First-principles data

With DFT-PBEsol, we obtain for Na2HgGeS4 (I-42m) a formation energy of -0.66 eV/atom.
Calculations on the iridium antimonide IrSb (F-43m) with DFT-r2SCAN yield a formation energy of 0.19 eV/atom.
With MS2, we obtain for Hf4B3C (Pm-3m) (remark: doubtful: it includes the strain energy of another functional's geometry) a formation energy of -0.50 eV/atom.
With DFT-PBEsol, we obtain for the Mg-Cd-Sc-In compound MgCd2Sc6In3 (C2/m) a formation energy of -0.39 eV/atom.
Calculations on the yttrium ruthenium aluminum boride Y2Ru6Al3B (P-6m2) with MACE-MPA-0 (machine-learned potential) yield a formation energy of -0.34 eV/atom.
Calculations on LiSb3O4Cl2 (Amm2) with DFT-r2SCAN yield a formation energy of -1.49 eV/atom.
Calculations on the Sc-Pd-In compound Sc4Pd5In (P4/mmm) with r²SCAN-L (remark: doubtful: it includes the strain energy of another functional's geometry) yield a formation energy of -0.79 eV/atom.
Calculations on TaPd2In (P4/mmm) with AM05 (remark: doubtful: it includes the strain energy of another functional's geometry) yield a formation energy of -0.30 eV/atom.
With DFT-r2SCAN, we obtain for AlAsO4 (Cmcm) a formation energy of -2.18 eV/atom. As measured, AlAsO4 (P3121) has a formation enthalpy of -1431.1 kJ/mol (298.15 K).
Calculations on Cd4ZnS3Te2 (Cm) with DFT-r2SCAN yield a formation energy of -0.70 eV/atom.
Calculations on In2GeS (Pmn21) with DFT-HSE06 (remark: doubtful: it includes the strain energy of another functional's geometry) yield a formation energy of -0.23 eV/atom.
With MACE-MPA-0 (machine-learned potential), we obtain for the Zr-Cu-Sn compound ZrCu2Sn (P63/mmc) a formation energy of -0.26 eV/atom.
Calculations on ThSeF2 (Pmmn) with DFT-r2SCAN yield a formation energy of -3.58 eV/atom.
With r²SCAN+rVV10, we obtain for In2Ga2P3As (R3m) (remark: doubtful: it includes the strain energy of another functional's geometry) a formation energy of -0.39 eV/atom.
Calculations on Cd2SnGeAs4 (I-42m) with DFT-r2SCAN yield a formation energy of -0.13 eV/atom.
Calculations on the Rh-Fe compound Rh4Fe (R-3m) with DFT-r2SCAN (remark: doubtful) yield a formation energy of -0.02 eV/atom.
With DFT-PBEsol, we obtain for the Pt-Au-Cu compound Pt4AuCu5 (P4/mmm) a formation energy of -0.12 eV/atom.
With r²SCAN+rVV10, we obtain for MoSn2S3Se3 (R3) a formation energy of -0.50 eV/atom.
With DFT-HSE06, we obtain for Cu2Ga4AsPSe4 (C222) (remark: doubtful: it includes the strain energy of another functional's geometry) a formation energy of -0.58 eV/atom.
With SevenNet-l3i5 (machine-learned potential), we obtain for perovskite KMgF3 (Pm-3m) a formation energy of -3.33 eV/atom.
Calculations on TaCoNi2Al4 (P4/mmm) with DFT-HSE06 (remark: doubtful: it includes the strain energy of another functional's geometry) yield a formation energy of -0.49 eV/atom.
Calculations on Cd5S4Te (I-4) with DFT-HSE06 yield a formation energy of -0.69 eV/atom.
Calculations on IrSBr (Pmmn) with r²SCAN-L (remark: doubtful: it includes the strain energy of another functional's geometry) yield a formation energy of -0.48 eV/atom.
Calculations on SrCa5Te6 (C2/m) with MS1 (remark: doubtful: it includes the strain energy of another functional's geometry) yield a formation energy of -1.76 eV/atom.
With DFT-PBEsol, we obtain for the Eu-Cu-Al compound EuCu2Al (R-3m) a formation energy of -0.27 eV/atom.
With MACE-MPA-0 (machine-learned potential), we obtain for WAu5 (P-62m) a formation energy of 0.31 eV/atom.
Calculations on shandite Co3Sn2S2 with BLYP yield a formation energy of -0.22 eV/atom.
With DFT-PBEsol, we obtain for the Mn-Ta-Mo-Ir compound MnTaMoIr (P-43m) a formation energy of -0.17 eV/atom.
Calculations on Ba2PtFeZn6 (Fm-3m) with SevenNet-l3i5 (machine-learned potential) yield a formation energy of -0.20 eV/atom.
With vdW-DF2, we obtain for the La-Ir-Ga compound LaIr2Ga2 (P4/nmm) (remark: doubtful: it includes the strain energy of another functional's geometry) a formation energy of -0.64 eV/atom.
Calculations on TiSnN2H2 (P4mm) with MACE-MPA-0 (machine-learned potential) yield a formation energy of 0.01 eV/atom.
Calculations on A15 Mo3Sn (Pm-3n) with DFT-PBEsol yield a formation energy of 0.00 eV/atom.